First-principles data

Within r2SCAN on HSE06 geometries, interstitial N next to interstitial N in monoclinic HfO2 [P21/c] (charge +1, spin 1/2, about C1 symmetry) (remark: this charge is never the stable one) is found to have a N↑ − N↓ summed over all Hf atoms of 0.05 electrons, a N↑ − N↓ summed over all N atoms of 0.63 electrons and a N↑ − N↓ summed over all O atoms of 0.32 electrons. Vac_O-Vac_Hf in ordered Hf0.5Zr0.5O2 [Pc] (ferroelectric orthorhombic phase with alternating (001) planes of Hf and Zr, q = -3, S = 1/2, at the O site neighboring 2 Hf and 1 Zr at 2.11 Å on average, near-C1 symmetry) was studied in DD-PBE0 on HSE06 geometries, where its N↑ − N↓ summed over all Hf atoms equals 0.21 electrons, its N↑ − N↓ summed over all O atoms equals 0.34 electrons and its N↑ − N↓ summed over all Zr atoms equals 0.44 electrons.